Simulation summary

trigonal HgMgS8Zn6 (P3m1) by PBE+D3(BJ) => effective mass of electrons 0.19 m_0
orthorhombic AlCu2InO4 (Imm2), -2% biaxial strain in the (100) plane by PBEsol => effective mass of electrons 0.59 m_0
trigonal H4Mg3O5 (P-3m1), +2.4% uniaxial strain along [1-100] by PBE+D3(BJ) => effective mass of electrons 0.42 m_0
rhombohedral Mg2SeTe4Zn3 (R3m) by mBJ => effective mass of electrons 0.23 m_0
monoclinic N4OSTi4 (Cm), +3.38% shear strain between [001] and [010] by PBE => effective mass of electrons 1.02 m_0
monoclinic NbO5V (Cm) by PBEsol => effective mass of electrons 1.22 m_0
rhombohedral HfLi2O6W (R3) by optB88-vdW (remark: doubtful) => effective mass of electrons 1.43 m_0
monoclinic CdPb3Se4 (C2/m), -1.5% biaxial strain in the (100) plane by rSCAN => effective mass of electrons 0.22 m_0
Y2SiGeO7 (Cm), -3% uniaxial strain along [010] by GLLB-SC => effective mass of electrons 0.54 m_0
MgCd3S3Se (R3m) by PBE => effective mass of electrons 0.13 m_0
AsBiSe2Te, isolated sheet, +2% biaxial strain in its plane by TPSS => effective mass of electrons 0.09 m_0
hexagonal MoSSe (P-6m2) by LDA (remark: doubtful) => effective mass of electrons 0.62 m_0